Compound; Case; Theory; d_min(B_ads-Ti_surf) [Å]
BF3 adsorbed on bare TiN(111), ending in Ti; coverage 1.08 per nm², intact; vdW-DF2; 2.49